Calculated properties

| compound | symmetry | method | remark | result |
|---|---|---|---|---|
| Sc3Np(BO3)4 | C2, no. 5 | r²SCAN | - | volume per atom 11.0 Å3/atom |
| LiWP2O7 | P21, no. 4 | r²SCAN+U shifted to the HSE06 gap | - | n (λ = 589 nm, E at 44° to c) 1.70; refractive index at 589 nm for light polarized at 25° to a 1.72; refractive index at 589 nm for light polarized along b 1.72 |
| Ga8O5(BO4)(BO3)3 | Cm | r²SCAN | - | modulus of rigidity (G) 70.5 GPa; elastic modulus (E) 182 GPa; Poisson coefficient 0.29; density 4.35 g/cm³; bulk modulus of elasticity 139 GPa; elastic anisotropy (universal index) 0.48 |
| CdAl2Te2Se2 | P1, no. 1 | r²SCAN+rVV10 | - | average Bader volume of Cd 22.6 Å³; average Bader volume of Al 7.4 Å³; average Bader volume of Te 44.7 Å³; average Bader volume of Se 37.8 Å³ |
| Rb2Na2PaSe4 | C2/m, no. 12 | r²SCAN+rVV10 | - | avg. Bader charge (Rb) 0.80 e; avg. Bader charge (Na) 0.80 e; avg. Bader charge (Pa) 2.10 e; avg. Bader charge (Se) -1.33 e |
| ScTi3Co4 | P4/mmm, no. 123 | r²SCAN | metallic, and in good metals electrons carry most of the heat | bulk-to-shear modulus ratio 1.72; speed of longitudinal sound waves 6.37 km s⁻¹; shear sound velocity 3.65 km s⁻¹; Debye velocity 4.05 km s⁻¹; Debye characteristic temperature 502 K; minimum lattice thermal conductivity κ_min 1.3 W/mK |
| Ce3YN4 | Cmmm, no. 65 | r²SCAN | - | ⟨ε_2^inter⟩ (800–2500 nm) 8.7 |
| SrLaMg2Rh | P4/mmm, no. 123 | r²SCAN | - | modulus of the lanthanum nuclear quadrupole coupling e²Qq/h 17.1 MHz; max. NQR freq. (La) 3.65 MHz; electric field gradient V_zz at Mg -3.21 ×10²¹ V/m²; EFG asymmetry parameter η at the Mg site 0.26; modulus of the magnesium nuclear quadrupole coupling e²Qq/h 15.4 MHz; max. NQR freq. (Mg) 4.57 MHz |
| TaPdPt2 | Pmmn, no. 59 | r²SCAN | - | volume per atom 15.4 Å3/atom |
| C7H8FNO2S | P21/c | r²SCAN+rVV10 | - | average Bader volume of C 10.5 Å³; average Bader volume of H 5.9 Å³; average Bader volume of O 18.8 Å³; average Bader volume of N 14.2 Å³; average Bader volume of S 5.7 Å³; average Bader volume of F 15.6 Å³ |
| Cs2LiAlP2 | Ibam, no. 72 | r²SCAN+rVV10 | - | electric field gradient V_zz at P -1.94 ×10²¹ V/m²; EFG asymmetry parameter η at the P site 0.40 |
| PdPt2Cu | P4/mmm, no. 123 | r²SCAN | metallic, and in good metals electrons carry most of the heat | bulk-to-shear modulus ratio 3.74; speed of longitudinal sound waves 4.29 km s⁻¹; shear sound velocity 1.90 km s⁻¹; Debye velocity 2.15 km s⁻¹; Debye characteristic temperature 264 K; minimum lattice thermal conductivity κ_min 0.77 W/mK |